r2SCAN+rVV10 run on methylated amorphous SiO₂ as a model for SiOCH, with 2.8 Si–CH₃ nm⁻² and 1.4 OH nm⁻², full inhibitor layer of (3-aminopropyl)triethoxysilane (bound by APTES + H* → SiC7H18NO2* + C2H6O), inhibitor coverage 0.7 nm⁻² (molecules), 1.45 nm² cell (remark: another form might fill its gaps; one patch of a glass that a learned potential made; the slab may have a lower form; this layer may not form) finished: mean Si–O bond distance between adsorbate and surface = 1.64 Å, Bader charge of the largest adsorbed moiety of a molecule, averaged over the molecules = 0.86 e, change in the cell's dipole moment from the uninhibited surface (positive if its positive end points outward) = -0.19 e Å
r2SCAN+rVV10 run on amorphous HfO2 with 6.7 OH per nm², full inhibitor layer of (dimethylamino)trimethylsilane (bound by SiMe3(NMe2) + H* → SiC3H9* + C2H7N), 1.19 nm² cell, 2.5 molecules per nm² (remark: one patch of a glass that a learned potential made; sensitive to the site) finished: mean Si–O bond distance between adsorbate and surface = 1.66 Å, Bader charge of the largest adsorbed moiety of a molecule, averaged over the molecules = 0.84 e, change in the cell's dipole moment from the uninhibited surface (positive if its positive end points outward) = 0.16 e Å